First-principles data

formula, space group, system, functional, remark, result
ZnSnBiSb, Cc, -, PET-OMAD-S (machine-learned potential), -, formation energy 0.04 eV per atom
Lu2 O7 Zr2, "C2/m, No. 12", "(1 1 0) surface plane, d_slab = 5.4 Å", HSE, -, ionization potential 7.50 eV
C6 Nb1 Zr5, "C2/m, No. 12", "(0 1 0) surface plane, d_slab = 14.7 Å", r2SCAN+SOC, -, density of states within about 0.2 eV of the Fermi level 0.254 states/eV per atom
Pt5Cu, P4/mmm, "(110) surface, 5.8 Å film", r²SCAN, -, surface energy 2.06 J/m²
Ir3 V2 Zn1, "P4/mmm, No. 123", "neutral vacancy on the vanadium sublattice (v_V), periodic cell with 24 atoms", HSE, -, density of states within about 0.4 eV of the Fermi level 0.487 states/eV per atom
zinc-blende cadmium(II) telluride, -, "Cd-site W (WCd), 1/16 substitution", GGA-PBEsol, doubtful, net spin moment of the cell 0.248 μB; largest spin moment on one atom 0.160 μB
Na2TiO3, C2/c, "(001) surface, 10.0 Å film", LAK, doubtful: it includes the strain energy of another functional's geometry, surface energy 1.17 J/m²
Al1 O5 Sc1 Ti1, "Cmc2_1, No. 36", "O-site N (NO) (site 4 of 5), 1/30 substitution", r2SCAN+rVV10, -, net spin moment of the cell 1 μB; largest spin moment on one atom 0.666 μB